Calculated properties

compound; symmetry; system; functional; remark; result
PrRu3C2; P6/mmm, hexagonal; -; LAK; doubtful: it includes the strain energy of another functional's geometry; enthalpy of formation -0.1 eV/atom
WMo3O12; Pm, monoclinic; -1.5% [100] uniaxial strain; rVV10; -; me* 0.79 m_e
SnWS3Se; P3m1, trigonal; +2% biaxial strain in (0001), no Poisson relaxation; r²SCAN+D3(BJ); -; "energy difference ΔE with respect to the unstrained lattice 11.84 meV/atom; mean biaxial stress (tension positive) 4.524 GPa"
SiGe; R3m, rhombohedral; -; MACE-MPA-0 (machine-learned potential); -; cell volume per atom 22 Å3/atom